{"formula": "triclinic Ti₂₆Zr₂₇C₅₄As", "sg": "P1̄", "xc": "DFT-r2SCAN", "ρ_calc [g/cc]": 5.85, "decomposition energy (negative if stable) [meV/atom]": 117, "E_coh [eV atom⁻¹]": 7.25, "Fermi-level density of states [per eV per atom]": 0.18}
{"formula": "monoclinic CaGe₂Cl₆", "sg": "P2₁/c", "xc": "r2SCAN+rVV10", "ρ_calc [g/cc]": 2.70, "decomposition energy (negative if stable) [meV/atom]": 35, "E_coh [eV atom⁻¹]": 3.57}
{"formula": "Eu2In3Al", "sg": "P3m1", "xc": "DFT-r2SCAN", "ρ_calc [g/cc]": 6.95, "decomposition energy (negative if stable) [meV/atom]": 22, "E_coh [eV atom⁻¹]": 3.10, "Fermi-level density of states [per eV per atom]": 0.19}
{"formula": "orthorhombic Hg₂SiO₄", "sg": "Pnma", "xc": "DFT-r2SCAN", "ρ_calc [g/cc]": 7.24, "decomposition energy (negative if stable) [meV/atom]": 102, "E_coh [eV atom⁻¹]": 3.85}
{"formula": "rhombohedral BiSb₃Te₆", "sg": "R3m", "xc": "r2SCAN+rVV10", "ρ_calc [g/cc]": 6.63, "decomposition energy (negative if stable) [meV/atom]": 1, "E_coh [eV atom⁻¹]": 2.74}
{"formula": "orthorhombic InZn₃AgS₅", "sg": "C222₁", "xc": "r2SCAN+rVV10", "ρ_calc [g/cc]": 4.55, "decomposition energy (negative if stable) [meV/atom]": 18, "E_coh [eV atom⁻¹]": 3.41}
{"formula": "Zr3SnO7", "sg": "P21/m", "xc": "DFT-r2SCAN", "ρ_calc [g/cc]": 5.19, "decomposition energy (negative if stable) [meV/atom]": 121, "E_coh [eV atom⁻¹]": 6.85}
{"formula": "cubic TiZr₆N₈", "sg": "Fm3̄m", "xc": "DFT-r2SCAN", "ρ_calc [g/cc]": 6.37, "E_coh [eV atom⁻¹]": 7.03, "Fermi-level density of states [per eV per atom]": 0.244}
{"formula": "orthorhombic ordered Hf₀.₅Zr₁₃.₅Te₁₃", "sg": "Amm2", "case": "non-spin-polarized", "xc": "DFT-r2SCAN", "ρ_calc [g/cc]": 7.55, "E_coh [eV atom⁻¹]": 5.00, "Fermi-level density of states [per eV per atom]": 0.284}
{"formula": "orthorhombic SrS₃", "sg": "Aea2", "xc": "DFT-r2SCAN", "ρ_calc [g/cc]": 3.03, "decomposition energy (negative if stable) [meV/atom]": 32, "E_coh [eV atom⁻¹]": 3.86}
{"formula": "trigonal TiCrBr₆", "sg": "P3̄1c", "xc": "r2SCAN+U+rVV10", "ρ_calc [g/cc]": 4.32, "decomposition energy (negative if stable) [meV/atom]": 6}
{"formula": "hexagonal ReV₂C", "sg": "P6₃/mmc", "xc": "DFT-r2SCAN", "ρ_calc [g/cc]": 10.75, "decomposition energy (negative if stable) [meV/atom]": 141, "E_coh [eV atom⁻¹]": 6.52, "Fermi-level density of states [per eV per atom]": 0.85}
{"formula": "cubic NiMo₃", "sg": "Pm3̄n", "case": "non-spin-polarized", "xc": "DFT-r2SCAN", "ρ_calc [g/cc]": 10.04, "E_coh [eV atom⁻¹]": 5.32, "Fermi-level density of states [per eV per atom]": 1.046}
{"formula": "Sc2GeO5", "sg": "C2/c", "xc": "DFT-r2SCAN", "ρ_calc [g/cc]": 4.04, "decomposition energy (negative if stable) [meV/atom]": 44, "E_coh [eV atom⁻¹]": 6.34}
{"formula": "monoclinic Ti₅HfC₃", "sg": "C2/m", "xc": "DFT-r2SCAN", "ρ_calc [g/cc]": 6.11, "decomposition energy (negative if stable) [meV/atom]": 55, "E_coh [eV atom⁻¹]": 6.55, "Fermi-level density of states [per eV per atom]": 0.60}
{"formula": "triclinic Mo₇AuBa₂₄O₄₈", "sg": "P1̄", "xc": "DFT-r2SCAN", "ρ_calc [g/cc]": 6.32, "decomposition energy (negative if stable) [meV/atom]": 19, "E_coh [eV atom⁻¹]": 5.55}
{"formula": "orthorhombic RhLa", "sg": "Cmcm", "xc": "DFT-r2SCAN", "ρ_calc [g/cc]": 8.51, "decomposition energy (negative if stable) [meV/atom]": 44, "E_coh [eV atom⁻¹]": 5.45, "Fermi-level density of states [per eV per atom]": 0.34}
{"formula": "tetragonal GaKTe₂", "sg": "I4̄2d", "xc": "DFT-r2SCAN", "ρ_calc [g/cc]": 4.15, "decomposition energy (negative if stable) [meV/atom]": 34, "E_coh [eV atom⁻¹]": 2.87}
{"formula": "monoclinic Zr₃Hf₄C₄N₄", "sg": "C2/m", "case": "non-spin-polarized", "xc": "DFT-r2SCAN", "ρ_calc [g/cc]": 9.38, "E_coh [eV atom⁻¹]": 7.36, "Fermi-level density of states [per eV per atom]": 0.312}
{"formula": "orthorhombic AlGeP", "sg": "Imm2", "xc": "r2SCAN+rVV10", "ρ_calc [g/cc]": 3.40, "decomposition energy (negative if stable) [meV/atom]": 121, "E_coh [eV atom⁻¹]": 4.15}
{"formula": "tetragonal InLiO₂", "xc": "DFT-r2SCAN", "ρ_calc [g/cc]": 5.85, "decomposition energy (negative if stable) [meV/atom]": -44, "E_coh [eV atom⁻¹]": 4.35}
{"formula": "monoclinic Al₄Au₃Zr₂", "sg": "P2₁/c", "case": "non-spin-polarized", "xc": "DFT-r2SCAN", "ρ_calc [g/cc]": 9.29, "E_coh [eV atom⁻¹]": 4.61, "Fermi-level density of states [per eV per atom]": 0.302}
{"formula": "orthorhombic RuTi₁₅N₈", "sg": "Imm2", "xc": "DFT-r2SCAN", "ρ_calc [g/cc]": 5.29, "decomposition energy (negative if stable) [meV/atom]": 122, "E_coh [eV atom⁻¹]": 6.16, "Fermi-level density of states [per eV per atom]": 0.46}
{"formula": "TiTaB3", "sg": "Cmcm", "xc": "DFT-r2SCAN", "ρ_calc [g/cc]": 9.02, "decomposition energy (negative if stable) [meV/atom]": 16, "E_coh [eV atom⁻¹]": 7.25, "Fermi-level density of states [per eV per atom]": 0.15}